Calculated properties

We ran HSE06 + SOC on Zn0.5625Cd0.4375Se/Zn0.125Mg0.875Se on Zn0.75Cd0.25Se(001) and found that its barrier height for electrons going from Zn₀.₅₆₂₅Cd₀.₄₃₇₅Se to Zn₀.₁₂₅Mg₀.₈₇₅Se is 0.746 eV, its barrier height for holes going from Zn₀.₅₆₂₅Cd₀.₄₃₇₅Se to Zn₀.₁₂₅Mg₀.₈₇₅Se is 0.765 eV, its calculated Eg(Zn₀.₅₆₂₅Cd₀.₄₃₇₅Se) is 1.79 eV and its calculated Eg(Zn₀.₁₂₅Mg₀.₈₇₅Se) is 3.30 eV.

When GaAs₀.₁₂₅P₀.₈₇₅/GaP on GaP(001) is calculated with HSE06 + SOC, the barrier height for electrons going from GaAs₀.₁₂₅P₀.₈₇₅ to GaP is 0.00760 eV, the barrier height for holes going from GaAs₀.₁₂₅P₀.₈₇₅ to GaP is 0.116 eV, the calculated Eg(GaAs₀.₁₂₅P₀.₈₇₅) is 2.09 eV and the calculated Eg(GaP) is 2.22 eV.

When Si/Si0.375Ge0.625 on Ge(001) is calculated with HSE06 + SOC, the barrier height for electrons going from Si to Si₀.₃₇₅Ge₀.₆₂₅ is 0.556 eV, the barrier height for holes going from Si to Si₀.₃₇₅Ge₀.₆₂₅ is -0.305 eV, the calculated Eg(Si) is 0.469 eV and the calculated Eg(Si₀.₃₇₅Ge₀.₆₂₅) is 0.719 eV.

We ran HSE06 + SOC on InAs/In₀.₆₈₇₅Ga₀.₃₁₂₅As₀.₅₆₂₅Sb₀.₄₃₇₅ on GaSb(001) and found that its barrier height for electrons going from InAs to In₀.₆₈₇₅Ga₀.₃₁₂₅As₀.₅₆₂₅Sb₀.₄₃₇₅ is 0.269 eV, its barrier height for holes going from InAs to In₀.₆₈₇₅Ga₀.₃₁₂₅As₀.₅₆₂₅Sb₀.₄₃₇₅ is -0.354 eV, its calculated Eg(InAs) is 0.263 eV and its calculated Eg(In₀.₆₈₇₅Ga₀.₃₁₂₅As₀.₅₆₂₅Sb₀.₄₃₇₅) is 0.178 eV.

We ran a dielectric-dependent hybrid + SOC on La0.5Y0.5ScO3/CaHf0.5Ge0.5O3 on SrTiO3(001) (remark: this method failed a lab check: barrier for electrons) and found that its barrier height for electrons going from La₀.₅Y₀.₅ScO₃ to CaHf₀.₅Ge₀.₅O₃ is -0.217 eV.

We ran HSE06 + SOC on Ge/Si₀.₇₁₈₇₅Ge₀.₂₈₁₂₅ on Si₀.₉₀₆₂₅Sn₀.₀₉₃₇₅(110) and found that its barrier height for electrons going from Ge to Si₀.₇₁₈₇₅Ge₀.₂₈₁₂₅ is -0.221 eV, its barrier height for holes going from Ge to Si₀.₇₁₈₇₅Ge₀.₂₈₁₂₅ is 0.685 eV, its calculated Eg(Ge) is 0.535 eV and its calculated Eg(Si₀.₇₁₈₇₅Ge₀.₂₈₁₂₅) is 1.00 eV.

We ran HSE06 + SOC on GaSb/InAs₀.₄₃₇₅Sb₀.₅₆₂₅ on GaSb(110) and found that its barrier height for electrons going from GaSb to InAs₀.₄₃₇₅Sb₀.₅₆₂₅ is -0.519 eV and its calculated Eg(GaSb) is 0.593 eV.

When AlN/In₀.₀₆₂₅Al₀.₉₃₇₅N on Al₀.₅₆₂₅Ga₀.₄₃₇₅N(0001) is calculated with HSE06 + SOC, the barrier height for electrons going from AlN to In₀.₀₆₂₅Al₀.₉₃₇₅N is -0.449 eV, the calculated Eg(AlN) is 5.39 eV and the calculated Eg(In₀.₀₆₂₅Al₀.₉₃₇₅N) is 4.94 eV.

When Si0.15625Ge0.84375/Ge on Si0.4375Ge0.5625(110) is calculated with HSE06 + SOC, the barrier height for electrons going from Si₀.₁₅₆₂₅Ge₀.₈₄₃₇₅ to Ge is -0.0577 eV, the barrier height for holes going from Si₀.₁₅₆₂₅Ge₀.₈₄₃₇₅ to Ge is -0.163 eV, the calculated Eg(Si₀.₁₅₆₂₅Ge₀.₈₄₃₇₅) is 0.799 eV and the calculated Eg(Ge) is 0.578 eV.

When β-Al0.75Ga1.25O3/β-Al1.25Ga0.75O3 on β-Al0.75Ga1.25O3(001) is calculated with a dielectric-dependent hybrid + SOC, the barrier height for electrons going from β-Al₀.₇₅Ga₁.₂₅O₃ to β-Al₁.₂₅Ga₀.₇₅O₃ is 0.481 eV, the calculated Eg(β-Al₀.₇₅Ga₁.₂₅O₃) is 5.94 eV and the calculated Eg(β-Al₁.₂₅Ga₀.₇₅O₃) is 6.57 eV.

When β-In₀.₅Ga₁.₅O₃/β-Al₀.₂₅In₀.₂₅Ga₁.₅O₃ on β-Al₀.₂₅In₀.₂₅Ga₁.₅O₃(2̄01) is calculated with a dielectric-dependent hybrid + SOC, the barrier height for electrons going from β-In₀.₅Ga₁.₅O₃ to β-Al₀.₂₅In₀.₂₅Ga₁.₅O₃ is 0.240 eV, the calculated Eg(β-In₀.₅Ga₁.₅O₃) is 4.55 eV and the calculated Eg(β-Al₀.₂₅In₀.₂₅Ga₁.₅O₃) is 4.95 eV.

When Ge/Si₀.₈₄₃₇₅Ge₀.₁₅₆₂₅ on Si₀.₁₈₇₅Ge₀.₈₁₂₅(110) is calculated with HSE06 + SOC, the barrier height for electrons going from Ge to Si₀.₈₄₃₇₅Ge₀.₁₅₆₂₅ is -0.351 eV, the barrier height for holes going from Ge to Si₀.₈₄₃₇₅Ge₀.₁₅₆₂₅ is 0.576 eV, the calculated Eg(Ge) is 0.662 eV and the calculated Eg(Si₀.₈₄₃₇₅Ge₀.₁₅₆₂₅) is 0.887 eV.

We ran a dielectric-dependent hybrid + SOC on β-Al₀.₂₅Ga₁.₇₅O₃/β-Al₀.₇₅In₀.₅Ga₀.₇₅O₃ on β-Al₀.₂₅Ga₁.₇₅O₃(010) and found that its barrier height for electrons going from β-Al₀.₂₅Ga₁.₇₅O₃ to β-Al₀.₇₅In₀.₅Ga₀.₇₅O₃ is -0.308 eV, its calculated Eg(β-Al₀.₂₅Ga₁.₇₅O₃) is 5.31 eV and its calculated Eg(β-Al₀.₇₅In₀.₅Ga₀.₇₅O₃) is 4.95 eV.

When In₀.₀₆₂₅Al₀.₉₃₇₅As₀.₂₅Sb₀.₇₅/GaSb on GaSb(110) is calculated with HSE06 + SOC, the barrier height for electrons going from In₀.₀₆₂₅Al₀.₉₃₇₅As₀.₂₅Sb₀.₇₅ to GaSb is -0.361 eV, the barrier height for holes going from In₀.₀₆₂₅Al₀.₉₃₇₅As₀.₂₅Sb₀.₇₅ to GaSb is -0.531 eV, the calculated Eg(In₀.₀₆₂₅Al₀.₉₃₇₅As₀.₂₅Sb₀.₇₅) is 1.49 eV and the calculated Eg(GaSb) is 0.593 eV.

We ran HSE06 + SOC on Al₀.₅₆₂₅Ga₀.₄₃₇₅Sb/In₀.₀₆₂₅Ga₀.₉₃₇₅As₀.₃₁₂₅Sb₀.₆₈₇₅ on GaSb(001) and found that its barrier height for electrons going from Al₀.₅₆₂₅Ga₀.₄₃₇₅Sb to In₀.₀₆₂₅Ga₀.₉₃₇₅As₀.₃₁₂₅Sb₀.₆₈₇₅ is -0.734 eV, its barrier height for holes going from Al₀.₅₆₂₅Ga₀.₄₃₇₅Sb to In₀.₀₆₂₅Ga₀.₉₃₇₅As₀.₃₁₂₅Sb₀.₆₈₇₅ is -0.198 eV, its calculated Eg(Al₀.₅₆₂₅Ga₀.₄₃₇₅Sb) is 1.23 eV and its calculated Eg(In₀.₀₆₂₅Ga₀.₉₃₇₅As₀.₃₁₂₅Sb₀.₆₈₇₅) is 0.301 eV.

When In0.375Al0.375Ga0.25As0.625P0.375/In0.625Ga0.375As on InP(001) is calculated with HSE06 + SOC, the barrier height for electrons going from In₀.₃₇₅Al₀.₃₇₅Ga₀.₂₅As₀.₆₂₅P₀.₃₇₅ to In₀.₆₂₅Ga₀.₃₇₅As is -0.662 eV, the barrier height for holes going from In₀.₃₇₅Al₀.₃₇₅Ga₀.₂₅As₀.₆₂₅P₀.₃₇₅ to In₀.₆₂₅Ga₀.₃₇₅As is -0.274 eV, the calculated Eg(In₀.₃₇₅Al₀.₃₇₅Ga₀.₂₅As₀.₆₂₅P₀.₃₇₅) is 1.47 eV and the calculated Eg(In₀.₆₂₅Ga₀.₃₇₅As) is 0.536 eV.

We ran HSE06 + SOC on GaAs/In₀.₅Al₀.₂₅Ga₀.₂₅P on AlP₀.₇₅Sb₀.₂₅(001) and found that its barrier height for electrons going from GaAs to In₀.₅Al₀.₂₅Ga₀.₂₅P is 0.292 eV, its barrier height for holes going from GaAs to In₀.₅Al₀.₂₅Ga₀.₂₅P is 0.599 eV, its calculated Eg(GaAs) is 1.32 eV and its calculated Eg(In₀.₅Al₀.₂₅Ga₀.₂₅P) is 2.21 eV.

We ran HSE06 + SOC on Si₀.₇₅Ge₀.₁₂₅Sn₀.₁₂₅/Ge on Ge(001) and found that its barrier height for electrons going from Si₀.₇₅Ge₀.₁₂₅Sn₀.₁₂₅ to Ge is 0.384 eV, its barrier height for holes going from Si₀.₇₅Ge₀.₁₂₅Sn₀.₁₂₅ to Ge is -0.353 eV, its calculated Eg(Si₀.₇₅Ge₀.₁₂₅Sn₀.₁₂₅) is 0.684 eV and its calculated Eg(Ge) is 0.716 eV.

When Hg0.3125Mg0.6875Te/CdTe on CdTe(110) is calculated with HSE06 + SOC, the barrier height for electrons going from Hg₀.₃₁₂₅Mg₀.₆₈₇₅Te to CdTe is -0.0590 eV, the barrier height for holes going from Hg₀.₃₁₂₅Mg₀.₆₈₇₅Te to CdTe is -0.232 eV, the calculated Eg(Hg₀.₃₁₂₅Mg₀.₆₈₇₅Te) is 1.56 eV and the calculated Eg(CdTe) is 1.27 eV.

When ZnTe/CdS on MgSe(001) is calculated with HSE06 + SOC, the barrier height for electrons going from ZnTe to CdS is -1.40 eV, the barrier height for holes going from ZnTe to CdS is 1.43 eV, the calculated Eg(ZnTe) is 2.02 eV and the calculated Eg(CdS) is 2.05 eV.

We ran HSE06 + SOC on GaAs0.375Sb0.625/Al0.6875Ga0.3125As0.4375Sb0.5625 on InAs(001) and found that its barrier height for electrons going from GaAs₀.₃₇₅Sb₀.₆₂₅ to Al₀.₆₈₇₅Ga₀.₃₁₂₅As₀.₄₃₇₅Sb₀.₅₆₂₅ is 0.571 eV, its barrier height for holes going from GaAs₀.₃₇₅Sb₀.₆₂₅ to Al₀.₆₈₇₅Ga₀.₃₁₂₅As₀.₄₃₇₅Sb₀.₅₆₂₅ is 0.354 eV, its calculated Eg(GaAs₀.₃₇₅Sb₀.₆₂₅) is 0.310 eV and its calculated Eg(Al₀.₆₈₇₅Ga₀.₃₁₂₅As₀.₄₃₇₅Sb₀.₅₆₂₅) is 1.24 eV.

We ran HSE06 + SOC on Al0.25Ga0.75Sb/Al0.1875Ga0.8125As0.125Sb0.875 on InAs(001) and found that its barrier height for electrons going from Al₀.₂₅Ga₀.₇₅Sb to Al₀.₁₈₇₅Ga₀.₈₁₂₅As₀.₁₂₅Sb₀.₈₇₅ is -0.188 eV, its barrier height for holes going from Al₀.₂₅Ga₀.₇₅Sb to Al₀.₁₈₇₅Ga₀.₈₁₂₅As₀.₁₂₅Sb₀.₈₇₅ is 0.0272 eV, its calculated Eg(Al₀.₂₅Ga₀.₇₅Sb) is 0.898 eV and its calculated Eg(Al₀.₁₈₇₅Ga₀.₈₁₂₅As₀.₁₂₅Sb₀.₈₇₅) is 0.737 eV.

When In0.8125Al0.1875Sb/InSb on In0.875Ga0.125Sb(001) is calculated with HSE06 + SOC, the barrier height for electrons going from In₀.₈₁₂₅Al₀.₁₈₇₅Sb to InSb is -0.192 eV, the barrier height for holes going from In₀.₈₁₂₅Al₀.₁₈₇₅Sb to InSb is -0.101 eV, the calculated Eg(In₀.₈₁₂₅Al₀.₁₈₇₅Sb) is 0.396 eV and the calculated Eg(InSb) is 0.103 eV.

We ran HSE06 + SOC on Zn₀.₃₁₂₅Cd₀.₆₈₇₅Se/Hg₀.₆₈₇₅Mg₀.₃₁₂₅Se on InP(001) and found that its barrier height for electrons going from Zn₀.₃₁₂₅Cd₀.₆₈₇₅Se to Hg₀.₆₈₇₅Mg₀.₃₁₂₅Se is -0.663 eV, its barrier height for holes going from Zn₀.₃₁₂₅Cd₀.₆₈₇₅Se to Hg₀.₆₈₇₅Mg₀.₃₁₂₅Se is -0.233 eV, its calculated Eg(Zn₀.₃₁₂₅Cd₀.₆₈₇₅Se) is 1.56 eV and its calculated Eg(Hg₀.₆₈₇₅Mg₀.₃₁₂₅Se) is 0.660 eV.

We ran HSE06 + SOC on ZnSe0.25Te0.75/MgS0.1875Se0.75Te0.0625 on ZnSe0.25Te0.75(001) and found that its barrier height for electrons going from ZnSe₀.₂₅Te₀.₇₅ to MgS₀.₁₈₇₅Se₀.₇₅Te₀.₀₆₂₅ is -0.0173 eV, its barrier height for holes going from ZnSe₀.₂₅Te₀.₇₅ to MgS₀.₁₈₇₅Se₀.₇₅Te₀.₀₆₂₅ is 1.36 eV, its calculated Eg(ZnSe₀.₂₅Te₀.₇₅) is 1.87 eV and its calculated Eg(MgS₀.₁₈₇₅Se₀.₇₅Te₀.₀₆₂₅) is 3.21 eV.

We ran HSE06 + SOC on In₀.₁₈₇₅Al₀.₅₆₂₅Ga₀.₂₅Sb/GaAs₀.₀₆₂₅Sb₀.₉₃₇₅ on GaAs₀.₀₆₂₅Sb₀.₉₃₇₅(001) and found that its barrier height for electrons going from In₀.₁₈₇₅Al₀.₅₆₂₅Ga₀.₂₅Sb to GaAs₀.₀₆₂₅Sb₀.₉₃₇₅ is -0.466 eV, its barrier height for holes going from In₀.₁₈₇₅Al₀.₅₆₂₅Ga₀.₂₅Sb to GaAs₀.₀₆₂₅Sb₀.₉₃₇₅ is -0.136 eV, its calculated Eg(In₀.₁₈₇₅Al₀.₅₆₂₅Ga₀.₂₅Sb) is 1.16 eV and its calculated Eg(GaAs₀.₀₆₂₅Sb₀.₉₃₇₅) is 0.561 eV.

When In₀.₃₁₂₅Al₀.₆₈₇₅As₀.₁₂₅P₀.₁₂₅Sb₀.₇₅/GaSb on GaSb(001) is calculated with HSE06 + SOC, the barrier height for electrons going from In₀.₃₁₂₅Al₀.₆₈₇₅As₀.₁₂₅P₀.₁₂₅Sb₀.₇₅ to GaSb is -0.373 eV, the barrier height for holes going from In₀.₃₁₂₅Al₀.₆₈₇₅As₀.₁₂₅P₀.₁₂₅Sb₀.₇₅ to GaSb is -0.423 eV, the calculated Eg(In₀.₃₁₂₅Al₀.₆₈₇₅As₀.₁₂₅P₀.₁₂₅Sb₀.₇₅) is 1.39 eV and the calculated Eg(GaSb) is 0.589 eV.

We ran a dielectric-dependent hybrid + SOC on Ca₀.₅Pb₀.₅HfO₃/BaSnO₃ on Ca₀.₅Pb₀.₅HfO₃(001) (remark: this method failed a lab check: barrier for electrons) and found that its barrier height for electrons going from Ca₀.₅Pb₀.₅HfO₃ to BaSnO₃ is -2.55 eV.

When ZnO/Mg₀.₃₁₂₅Cd₀.₂₅Zn₀.₄₃₇₅O on ZnO(0001) is calculated with HSE06 + SOC, the barrier height for electrons going from ZnO to Mg₀.₃₁₂₅Cd₀.₂₅Zn₀.₄₃₇₅O is -0.180 eV, the calculated Eg(ZnO) is 2.47 eV and the calculated Eg(Mg₀.₃₁₂₅Cd₀.₂₅Zn₀.₄₃₇₅O) is 2.48 eV.

When PbHfO₃/PbZr₀.₇₅Hf₀.₂₅O₃ on SrZr₀.₇₅Ti₀.₂₅O₃(001) is calculated with a dielectric-dependent hybrid + SOC (remark: this method failed a lab check: barrier for electrons), the barrier height for electrons going from PbHfO₃ to PbZr₀.₇₅Hf₀.₂₅O₃ is -0.0279 eV.

We ran HSE06 + SOC on In₀.₁₂₅Al₀.₆₂₅Ga₀.₂₅N/In₀.₂₅Ga₀.₇₅N on GaN(0001) and found that its barrier height for electrons going from In₀.₁₂₅Al₀.₆₂₅Ga₀.₂₅N to In₀.₂₅Ga₀.₇₅N is -1.00 eV, its calculated Eg(In₀.₁₂₅Al₀.₆₂₅Ga₀.₂₅N) is 3.82 eV and its calculated Eg(In₀.₂₅Ga₀.₇₅N) is 2.30 eV.

We ran a dielectric-dependent hybrid + SOC on SrHf0.5Sn0.5O3/LaScO3 on LaScO3(001) (remark: this method failed a lab check: barrier for electrons) and found that its barrier height for electrons going from SrHf₀.₅Sn₀.₅O₃ to LaScO₃ is 0.0289 eV.